Computed values

r2SCAN run on orthorhombic LaMgInSn [Pmmm] finished: unscreened plasma energy of free electrons = 5.35 eV, least unscreened plasma energy over polarisations = 5.09 eV, lowest plasmon = 12.37 eV, plasmonic quality −ε1/ε2 at 633 nm = 0.63, sunlight absorbed by an opaque piece = 33 %, daylight through a 10 nm film = 25 %